DFT results

- Mg2Ge2AsP3 (C2, no. 5): HSEsol (remark: doubtful: it includes the strain energy of another functional's geometry) mixing enthalpy with respect to I-42d MgGeP2 and I-42d MgGeAs2 2.251 meV per atom